1. Fe3Pd5 (P4/mmm), (110) surface, 5.7 Å film: HSE06 (remark: doubtful) spin polarization near the Fermi level -36.42 %
2. CrTaC2 (P4/mmm), (110) surface, 4.3 Å film: HISS (remark: doubtful) spin polarization near the Fermi level 50.67 %, largest local spin magnetic moment μ_spin 2.577 Bohr magnetons